First-principles data

Mg2ScTaO6 (space group No. 146) | r²SCAN | K0: 173 GPa
Y3Pd7Ga4 (space group No. 12) | r²SCAN | unscreened Drude plasma frequency ħω_p: 3.24 eV | minimum unscreened ħω_p over polarizations: 2.70 eV | lowest plasmon energy: 12.75 eV | negative of the ratio of the real to the imaginary part of the permittivity at 633 nm: 0.23 | solar-weighted absorptance of an optically thick sample: 40 % | visible light transmittance of a 10 nm film: 27 %